| formula | system | functional | remark | result |
|---|---|---|---|---|
| amorphous HfO2 with 6.7×10¹⁴ OH/cm² | reaction Hf(NEtMe)4 → HfC12H32N4(H)* (in which the surface's O-H bond parts, with what it took from the surface in brackets; Hf(NEtMe)4 = tetrakis(ethylmethylamido)hafnium) at a full inhibitor layer of bis(dimethylamino)dimethylsilane (bound by SiMe2(NMe2)2 + H* → SiC4H12N* + C2H7N; 1.7 per nm²), at a gas pressure of 10 Pa, in a 1.19 nm² simulation cell | transition-state theory on optB88-vdW//r2SCAN+rVV10 | not checked against measurements; one patch of a glass that a learned potential made; with estimated vibrations | log10 of the rate constant of the reaction from the adsorbed state in s⁻¹ (250 °C) 6.6; log10 of the forward rate per site in s⁻¹, ignoring the reverse reaction (250 °C) 1.9 |
| amorphous WO3 surface bearing 4.1 OH groups per square nanometer, a model of the native oxide on W metal | reaction O-[C5H13O2Si]* + HfCl4 → O-HfCl3* + [C5H13O2Si]Cl at a full inhibitor layer of trimethoxy(propyl)silane (bound by Si(nPr)(OMe)3 + H* → SiC5H13O2* + CH4O; 2.0 per nm²), less one molecule per cell,, at a gas pressure of 10 Pa, in a 1.46 nm² simulation cell | transition-state theory on ωB97M-V//r2SCAN+rVV10 | not checked against measurements; a higher saddle may lie on the way; an unconfirmed saddle; one patch of a glass that a learned potential made; with estimated vibrations | log10 of the rate constant of the reaction from the adsorbed state in s⁻¹ (250 °C) -11.7 |